Calculated properties

| Compound | Symmetry | System | Method | Remark | Result |
|---|---|---|---|---|---|
| TlAuS2(1 0 0) surface | P4/mbm | film thickness 11.1 Å | DFT-PBEsol | - | surface energy 0.16 J/m2 |
| HgS | Pmn21 | Cd substituting for Hg (4-fold site), 1 in 12 | vdW-DF2 | doubtful: it includes the strain energy of another functional's geometry | substitution energy -1.31 eV |
| Zn2CdS2Te | P3m1 | neutral Cd monovacancy (V_Cd), 24-site supercell, all Δμ = 0 relative to the elemental phases | DFT-PBEsol | doubtful | defect formation energy 2.72 eV |
| InAgAuPd | I-4m2 | - | DFT-PBEsol | - | density of states within about 0.4 eV of the Fermi level 0.356 states/eV per atom |
| B2PSb | R3m | - | hybrid DFT (HSE06) | - | computed smallest direct gap 2.255 eV |
| AlIn7P6As2 | R3m | neutral P monovacancy (V_P) (site 6 of 6), calculated in a cell of 48 atoms | DFT (r2SCAN) | doubtful | net spin moment of the cell 0.333 μB; largest spin moment on one atom 0.040 μB |
| HgCd2Te3 | Pmn2_1 | - | r2SCAN+D3(BJ)-ATM | - | volume 34.8 Å³/atom |
| Nb2Ta2SeS11 | Pm | - | r2SCAN+rVV10 | - | median energy of the optical transitions 2.929 eV |
| Ag2GaBO4 | I-4 | (100) surface, 7.3 Å film | DFT (r2SCAN) | - | ionization energy 5.67 eV |
| Rh9Nb2Sc | P4/mmm | - | hybrid DFT (HSE06) | - | bulk modulus 253 GPa |
| KTlO2 | R-3m | (11-20) surface, 5.2 Å film | LAK | - | ionization energy 4.78 eV |
| Pt2Ta | Immm | neutral Pt monovacancy (V_Pt), calculated in a cell of 27 atoms | hybrid DFT (HSE06) | - | density of states within about 0.4 eV of the Fermi level 0.434 states/eV per atom |
| Ga2Ni2Sr | - | thin film exposing the (001) face, thickness: approx. 9 Å, indexing: ordered cell, substitution: Au for outermost Ni | hybrid DFT (HSE06) | - | computed band gap 0.00 eV |
| AlCu2IrSc4 | R-3m | - | SOGGA11 | - | density of states within about 0.4 eV of the Fermi level 0.610 states/eV per atom |
| La2O | P4/mmm | - | hybrid DFT (HSE06) | - | computed band gap 0.00 eV |
| Pt3AgTa | Cm | - | EAM (force field) | - | shear modulus (Hill average) 27.13 GPa; Young's modulus (Hill average) 77.34 GPa; highest zone-centre vibration of the computed cell 173.7 cm⁻¹; Poisson's ratio (Hill average) 0.426; longitudinal speed of sound in a polycrystal 3.385 km/s; transverse speed of sound in a polycrystal 1.218 km/s |
| AgScSe2 | P-42_1m | neutral Ag monovacancy (V_Ag), 32-site supercell, all Δμ = 0 relative to the elemental phases | hybrid DFT (HSE06) | doubtful: it includes the strain energy of another functional's geometry | defect formation energy 0.87 eV |
| ZrCuTlSe3 | Cmcm | - | DFT (LDA) | - | computed band gap 0.23 eV |
| Li2FeBr4 | Cmmm | Bi substituting for Fe, 1 in 4 | TASK | - | net spin moment of the cell 11 μB; largest spin moment on one atom 3.479 μB |
| Ba2ThAg2Se5 | C2/m | (010) surface, 6.5 Å film | MS1 | doubtful: it includes the strain energy of another functional's geometry | surface energy 0.65 J/m2 |
| SnNb8(1 0 0) surface | I4/mmm | film thickness 9.8 Å | MS-B86bl | - | work function 3.67 eV |
| CoCrP2 | P21/m | (010) surface, 6.1 Å film | DFT (LDA) | doubtful: it includes the strain energy of another functional's geometry | surface energy 2.57 J/m2 |
| PdCaO3 | Cmcm | - | hybrid DFT (HSE06) | - | computed band gap 2.44 eV |
| MoWTi2C3 | P1 | Cr-on-Ti substitution (Cr_Ti) (site 2 of 2), 1/8 substitution | PET-OMat-S (machine-learned potential) | - | substitution energy 2.21 eV |